First-principles data

a-InGaZnO$_4$ model prepared by cooling at 270 K/ps, O atom (bonded to 1 In, 1 Ga and 1 Zn; 4.00 Å from the defect) at an O vacancy (charge 0; the missing O was bonded to 2 In and 2 Zn; nearest metals Zn at 1.7 Å, In at 1.9 Å, In at 2.1 Å, Zn at 2.6 Å and Zn at 3.2 Å) by DFT-r2SCAN (remark: not checked against measurements; a learned potential made the glass; with the core hole its sign may differ) -> O 1s binding energy shift in the initial-state approximation, relative to the O mean in the pristine film 0.14 eV, O 1s binding energy shift in the initial-state approximation, relative to the same atom without the defect 0.02 eV
a-InGaZnO (In:Ga:Zn = 4:2:3), O atom (bonded to 1 In, 1 Ga and 1 Zn; 3.94 Å from the defect) at interstitial H (charge +1; as a hydroxyl; nearest metals Zn at 2.3 Å, Zn at 2.4 Å, In at 2.7 Å, In at 2.8 Å and Ga at 2.9 Å) by DFT-r2SCAN (remark: not checked against measurements; a learned potential made the glass; the structure isn't a minimum in HSE06; includes a lasting rearrangement of the glass; without the cell's charged background, about 0.2 eV higher per unit of positive charge; with the core hole its sign may differ) -> O 1s binding energy shift in the initial-state approximation, relative to the O mean in the pristine film -0.24 eV, O 1s binding energy shift in the initial-state approximation, relative to the same atom without the defect 0.05 eV
a-InGaZnO (In:Ga:Zn = 2:1:1), O atom (bonded to 2 In and 1 Zn; 3.26 Å from the defect) at an O vacancy holding two H (charge 0; as two H on metals; the missing O was bonded to 4 In; nearest metals In at 1.9 Å, In at 2.4 Å, In at 2.6 Å, In at 3.5 Å and In at 3.6 Å) by DFT-r2SCAN (remark: not checked against measurements; a learned potential made the glass; includes a lasting rearrangement of the glass; with the core hole its sign may differ) -> O 1s binding energy shift in the initial-state approximation, relative to the O mean in the pristine film -0.02 eV, O 1s binding energy shift in the initial-state approximation, relative to the same atom without the defect -0.05 eV
amorphous In-Ga-Zn oxide (In:Ga:Zn = 1:3:6), O atom (bonded to 1 In, 1 Ga and 2 Zn; 3.23 Å from the defect) at an O vacancy holding one H (charge +1; as H on metal; the missing O was bonded to 1 Ga and 3 Zn; nearest metals Ga at 1.7 Å, Zn at 2.1 Å, Zn at 2.4 Å, Zn at 2.8 Å and Zn at 3.3 Å) by DFT-r2SCAN (remark: not checked against measurements; a learned potential made the glass; without the cell's charged background, about 0.2 eV higher per unit of positive charge; with the core hole its sign may differ) -> O 1s binding energy shift in the initial-state approximation, relative to the O mean in the pristine film 0.12 eV, O 1s binding energy shift in the initial-state approximation, relative to the same atom without the defect 0.18 eV
a-InGaZnO (In:Ga:Zn = 3:1:1), O atom (bonded to 3 In; 1.69 Å from the defect) at interstitial H (charge +1; as a hydroxyl; nearest metals In at 2.6 Å, In at 2.6 Å, In at 2.8 Å, In at 2.9 Å and In at 3.1 Å) by DFT-r2SCAN (remark: not checked against measurements; a learned potential made the glass; without the cell's charged background, about 0.2 eV higher per unit of positive charge; with the core hole its sign may differ) -> O 1s binding energy shift in the initial-state approximation, relative to the O mean in the pristine film 0.10 eV, O 1s binding energy shift in the initial-state approximation, relative to the same atom without the defect 0.38 eV
amorphous In$_2$O$_3$, O atom (bonded to 3 In; 2.46 Å from the defect) at an O vacancy holding two H (charge +2; as one H on metal and a hydroxyl; the missing O was bonded to 4 In; nearest metals In at 2.1 Å, In at 2.5 Å, In at 2.8 Å, In at 2.9 Å and In at 3.5 Å) by DFT-r2SCAN (remark: not checked against measurements; a learned potential made the glass; without the cell's charged background, about 0.2 eV higher per unit of positive charge; with the core hole its sign may differ) -> O 1s binding energy shift in the initial-state approximation, relative to the O mean in the pristine film 0.43 eV, O 1s binding energy shift in the initial-state approximation, relative to the same atom without the defect 0.43 eV
a-InGaZnO (In:Ga:Zn = 2:3:1), O atom (bonded to 2 In, 1 Ga and 1 Zn; 2.75 Å from the defect) at interstitial H (charge -1; as H on metal; nearest metals Ga at 1.6 Å, In at 2.2 Å, Ga at 3.0 Å, Zn at 3.0 Å and Ga at 3.3 Å) by DFT-r2SCAN (remark: not checked against measurements; a learned potential made the glass; usually not the lowest form at this charge; includes a lasting rearrangement of the glass; without the cell's charged background, about 0.2 eV higher per unit of positive charge; with the core hole its sign may differ) -> O 1s binding energy shift in the initial-state approximation, relative to the O mean in the pristine film -0.13 eV, O 1s binding energy shift in the initial-state approximation, relative to the same atom without the defect -0.07 eV
a-InGaZnO (In:Ga:Zn = 1:1:2), O atom (bonded to 1 In, 1 Ga and 2 Zn; to 1 In, 1 Ga and 1 Zn without the defect; 3.52 Å from the defect) at an O vacancy (charge +2; the missing O was bonded to 1 In and 3 Zn; nearest metals Zn at 2.0 Å, Zn at 2.0 Å, Zn at 2.3 Å, In at 2.4 Å and In at 3.3 Å) by DFT-r2SCAN (remark: not checked against measurements; a learned potential made the glass; includes a lasting rearrangement of the glass; without the cell's charged background, about 0.2 eV higher per unit of positive charge; with the core hole its sign may differ) -> O 1s binding energy shift in the initial-state approximation, relative to the O mean in the pristine film 0.15 eV, O 1s binding energy shift in the initial-state approximation, relative to the same atom without the defect 0.17 eV
amorphous In-Zn oxide (In:Zn = 2:1), O atom (bonded to 3 In; 2.74 Å from the defect) at an O vacancy holding one H (charge +1; as H on metal; the missing O was bonded to 3 In; nearest metals In at 1.8 Å, In at 2.1 Å, In at 3.5 Å, In at 3.6 Å and In at 3.6 Å) by DFT-r2SCAN (remark: not checked against measurements; a learned potential made the glass; includes a lasting rearrangement of the glass; without the cell's charged background, about 0.2 eV higher per unit of positive charge; with the core hole its sign may differ) -> O 1s binding energy shift in the initial-state approximation, relative to the O mean in the pristine film 0.10 eV, O 1s binding energy shift in the initial-state approximation, relative to the same atom without the defect 0.30 eV
amorphous oxide of In and Zn in the atomic ratio 1:3, O atom (neighbours Zn at 1.92 Å (which has 4 O), In at 2.23 Å (6 O), In at 2.24 Å (5 O), In at 2.38 Å (6 O)), no defects, quench #2 by DFT-r2SCAN (remark: not checked against measurements; a learned potential made the glass) -> O 1s binding energy shift in the initial-state approximation, relative to the O mean in the pristine film 0.05 eV
amorphous oxide of In and Zn in the atomic ratio 1:1, O atom (bonded to 4 Zn; 3.76 Å from the defect) at interstitial H (charge -1; as a hydroxyl; nearest metals Zn at 2.5 Å, In at 2.6 Å, In at 2.7 Å, Zn at 2.8 Å and In at 2.8 Å) by DFT-r2SCAN (remark: not checked against measurements; a learned potential made the glass; it may ionize in a larger cell; metals trap two of the electrons, and in HSE06 such forms are almost never as stable as charge +1; includes a lasting rearrangement of the glass; without the cell's charged background, about 0.2 eV higher per unit of positive charge; with the core hole its sign may differ) -> O 1s binding energy shift in the initial-state approximation, relative to the O mean in the pristine film 0.18 eV, O 1s binding energy shift in the initial-state approximation, relative to the same atom without the defect -0.06 eV
amorphous In-Zn oxide (In:Zn = 5:1), O atom (bonded to 3 In and 1 Zn; 2.80 Å from the defect) at an O vacancy holding two H (charge 0; as two H on metals; the missing O was bonded to 3 In; nearest metals In at 2.0 Å, In at 2.1 Å, In at 2.3 Å, In at 2.8 Å and In at 3.3 Å) by DFT-r2SCAN (remark: not checked against measurements; a learned potential made the glass; with the core hole its sign may differ) -> O 1s binding energy shift in the initial-state approximation, relative to the O mean in the pristine film 0.11 eV, O 1s binding energy shift in the initial-state approximation, relative to the same atom without the defect 0.14 eV
a-InGaZnO (In:Ga:Zn = 2:1:3), O atom (bonded to 1 In, 1 Ga and 1 Zn; 2.82 Å from the defect) at an O vacancy holding one H (charge -1; as H on metal; the missing O was bonded to 2 In, 1 Ga and 1 Zn; nearest metals In at 2.1 Å, Zn at 2.1 Å, Ga at 2.1 Å, In at 2.2 Å and Zn at 3.3 Å) by DFT-r2SCAN (remark: not checked against measurements; a learned potential made the glass; metals trap two of the electrons, and in HSE06 such forms are almost never as stable as charge +1; includes a lasting rearrangement of the glass; without the cell's charged background, about 0.2 eV higher per unit of positive charge; with the core hole its sign may differ) -> O 1s binding energy shift in the initial-state approximation, relative to the O mean in the pristine film 0.10 eV, O 1s binding energy shift in the initial-state approximation, relative to the same atom without the defect -0.06 eV
amorphous In-Ga-Zn oxide (In:Ga:Zn = 5:1:3), O atom (bonded to 2 Ga and 1 Zn; 3.89 Å from the defect) at interstitial H (charge -1; as H on metal; nearest metals In at 2.0 Å, In at 2.1 Å, In at 2.3 Å, Zn at 2.8 Å and Ga at 3.4 Å) by DFT-r2SCAN (remark: not checked against measurements; a learned potential made the glass; usually not the lowest form at this charge; without the cell's charged background, about 0.2 eV higher per unit of positive charge; with the core hole its sign may differ) -> O 1s binding energy shift in the initial-state approximation, relative to the O mean in the pristine film 0.02 eV, O 1s binding energy shift in the initial-state approximation, relative to the same atom without the defect 0.14 eV
amorphous oxide of In and Ga in the atomic ratio 3:1, O atom (neighbours Ga at 1.81 Å (which has 4 O), In at 2.04 Å (5 O), In at 2.22 Å (6 O); 2.91 Å from the defect) at an O vacancy holding one H (charge -1; as H on metal; the missing O was bonded to 1 In and 2 Ga; nearest metals Ga at 1.8 Å, In at 2.0 Å, Ga at 2.7 Å, Ga at 3.0 Å and Ga at 3.5 Å) by DFT-r2SCAN (remark: not checked against measurements; a learned potential made the glass; it may ionize in a larger cell; metals trap two of the electrons, and in HSE06 such forms are almost never as stable as charge +1; without the cell's charged background, about 0.2 eV higher per unit of positive charge; with the core hole its sign may differ) -> O 1s binding energy shift in the initial-state approximation, relative to the O mean in the pristine film -0.47 eV, O 1s binding energy shift in the initial-state approximation, relative to the same atom without the defect -0.94 eV